NiNa3O3 [P-1, no. 2] was studied in r²SCAN+U, where its largest spin magnetic moment in an atom-centered sphere equals 1.84 μ_B. Ir6Ca4O19 [I23, no. 197] was studied in r²SCAN, where its largest spin magnetic moment in an atom-centered sphere equals 0.64 μ_B.